DFT results

We ran hybrid DFT (HSE06) on Mn4 O9 Zn5 in Cmc2_1, orthorhombic and found that its calculated smallest valence-to-conduction band separation at the same k-point is 1.99 eV.

We ran hybrid DFT (HSE06) on O10 Zr9 in Amm2, orthorhombic and found that its calculated smallest valence-to-conduction band separation at the same k-point is 0.74 eV.